Simulation summary

crystal  space group  functional  remark  result
In5Rh4Ni  P4/mmm  DFT (r2SCAN)  -  5p orbital population per In atom (occupied states) 2.1; occupied In 5p band center relative to the Fermi level -4.22 eV
AlV11  Immm  DFT (r2SCAN)  -  relative change in magnetic moment per unit volumetric strain, (dM/M)/(dV/V) 5.67; bulk modulus −V(∂P/∂V) 142 GPa
Cr3MoV2  Cmmm  DFT (r2SCAN)  -  worst-axis ρ_0λ 10.2 ×10⁻¹⁶ Ω m²; spin polarization of the current -19 %
Pd3RhLa2Ge4  P-4m2  DFT (r2SCAN)  -  La 5d contribution to N(E_F) in states per eV per La atom 0.68; La 4f contribution to N(E_F) in states per eV per La atom 0.076; Rh 4d contribution to N(E_F) in states per eV per Rh atom 0.96; Pd 4d contribution to N(E_F) in states per eV per Pd atom 0.28; Ge 4s contribution to N(E_F) in states per eV per Ge atom 0.045; Ge 4p contribution to N(E_F) in states per eV per Ge atom 0.42
Sc3P  Pnma  DFT (r2SCAN)  -  optical absorption per unit volume of a small spherical particle in water between 400 and 700 nm 23 μm²/μm³; optical absorption per unit volume of a small spherical particle in water between 700 and 1350 nm 6.4 μm²/μm³
TmK3F6  P21/c  r2SCAN shifted to the HSE06 gap  4f levels left out  photon energy at which the direct absorption coefficient reaches 1 μm⁻¹ 8.90 eV; calculated optical absorption onset relative to E_g 0.14 eV; photon energy at which the direct absorption coefficient reaches 10 μm⁻¹ 9.58 eV; direct optical absorption coefficient α at λ = 589 nm 0.00 per μm; maximum theoretical PV efficiency for a 0.5-micrometer-thick absorber (direct absorption only) 0.0 %
TiK2CsF6  P21/c  r2SCAN+U  -  modulus of the potassium nuclear quadrupole coupling e²Qq/h 2.52 MHz; highest pure quadrupole resonance frequency of potassium 1.45 MHz; EFG V_zz (Ti) 8.29 ×10²¹ V/m²; titanium electric field gradient (EFG) asymmetry parameter 0.24; modulus of the titanium nuclear quadrupole coupling e²Qq/h 49.5 MHz; highest pure quadrupole resonance frequency of titanium 10.6 MHz
C14H14CuN4O8  P-1  r2SCAN+rVV10  -  energy above hull (E_hull) 216 meV atom⁻¹; cohesive energy 4.98 eV per atom; theoretical density 1.99 g cm⁻³
CuFeV  Cmcm  DFT (r2SCAN)  -  D(E_F) 0.58 per eV per atom
SnZrSe2  R-3m  r2SCAN+rVV10  -  formation energy from the elements -1.03 eV per atom
LaB3H12  Fm-3c  DFT (r2SCAN)  -  energy above hull (E_hull) 0.0 meV atom⁻¹; cohesive energy 3.50 eV per atom; theoretical density 1.53 g cm⁻³
Cd2Cl3F  C2/m  r2SCAN+rVV10 shifted to the HSE06 gap  -  refractive index nearly perpendicular to (100) at a wavelength of 589 nm 1.75; RI at 589 nm (8° from the c axis) 1.77; refractive index for 589 nm light polarised parallel to the b-axis 1.78